crystal	symmetry	functional	remark	enthalpy of formation [eV/atom]
Be3Zn2O5	R3m, No. 160	MACE-MPA-0+D3(BJ) (machine-learned potential)	-	-2.21
cobalt phosphoselenide	P213, No. 198	PET-OMat-S (machine-learned potential)	-	-0.46
Al4P2AsSb	I-42m, No. 121	r²SCAN	-	-0.55
Ge4SSeTe2	R3m, No. 160	vdW-DF-cx	doubtful: it includes the strain energy of another functional's geometry	-0.17
Zr3Te2	I4/mmm, No. 139	HSE06+D3(BJ)	-	-0.92
NaSbSe2	R3m	PBEsol	-	-0.61
CaTiF6	Fm-3m	MS0	-	-3.72
TaRu2Pt	I-4m2, No. 119	HSE06	-	-0.51
Ga2SSe2	Cc, No. 9	optB88-vdW	doubtful: it includes the strain energy of another functional's geometry	-0.65
In2AlGaAs2Sb2	Pm, No. 6	HSE06	-	-0.31
V6CuPd	Pm-3, No. 200	SevenNet-0 (machine-learned potential)	-	-0.03
SrCoSi6	P4/mmm, No. 123	HSE06	-	-0.07